Task: estimate the WC result for the (010) surface of CuPbAsO4 in P-1 (11.4 Å film).
Answer: conduction band minimum below the vacuum level 3.53 eV

Task: estimate the DFT-PBEsol result for the (11-20) Ca₃STe₂ surface in P-3m1, #164 (4.3 Å slab).
Answer: conduction band minimum below the vacuum level 2.38 eV

Task: estimate the sX-LDA result for the (11-20) Ge₂Si₇C surface in R3m, #160 (3.7 Å slab) (remark: doubtful: this k-mesh is coarse for a metal).
Answer: conduction band minimum below the vacuum level 4.67 eV

Task: estimate the r2SCAN+D3(BJ) result for the (11-20) surface of Cd2SnS2Se in P3m1 (4.0 Å film).
Answer: conduction band minimum below the vacuum level 3.28 eV

Q: What does SG4 give for the (100) Cs₂HgSnTe₄ surface in I-42m, #121 (13.5 Å slab)?
A: The conduction band minimum below the vacuum level is 3.84 eV.

Task: estimate the DFT-PBEsol result for the (11-20) surface of CdZn2S2Te in P3m1 (4.1 Å film).
Answer: conduction band minimum below the vacuum level 3.46 eV

Task: estimate the DFT-HSE06 result for the (11-20) Pb₃Se₂Te surface in P-3m1, #164 (4.4 Å slab).
Answer: conduction band minimum below the vacuum level 3.12 eV

Task: estimate the HSE06+D3 result for a two-dimensional structure of HgTeCl in P-1, #2 (3 layers thick).
Answer: conduction band minimum below the vacuum level 4.24 eV

Q: What does rev-vdW-DF2 give for the (11-20) RbLiTeCl₆ surface in P312, #149 (9.9 Å slab)?
A: The conduction band minimum below the vacuum level is 4.71 eV.

Task: estimate the DFT-r2SCAN result for the (010) double perovskite LiLa₂NbO₆ surface (8.6 Å slab).
Answer: conduction band minimum below the vacuum level 1.98 eV

Task: estimate the DFT-PBEsol result for the (001) B-Ta₂O₅ surface (8.1 Å slab).
Answer: conduction band minimum below the vacuum level 5.43 eV
Experimentally, Ta2O5 (phase not stated) has an electron affinity of 3.3 eV.

Task: estimate the DFT (LDA) result for the (100) SnSi₂Ge₃ surface in C2/m, #12 (17.2-Å-thick slab passivated with hydrogen).
Answer: conduction band minimum below the vacuum level 3.88 eV

Task: estimate the HSE12 result for the (100) Ag₂CdGeS₄ surface in I-42m, #121 (11.2 Å slab).
Answer: conduction band minimum below the vacuum level 4.78 eV

Q: What does DFT-HSE06 give for the (11-20) RbMoTeO₆ surface in P312, #149 (10.7 Å slab)?
A: The conduction band minimum below the vacuum level is 4.38 eV.

Q: What does DFT-PBEsol give for the (10-11) surface of GaSiO3 in P-31m (10.1 Å film)?
A: The conduction band minimum below the vacuum level is 3.78 eV.

Q: What does r2SCAN+D4 give for the (001) Cd₃O₂Cl₂ surface in P2₁/c, #14 (8.9 Å slab)?
A: The conduction band minimum below the vacuum level is 4.51 eV.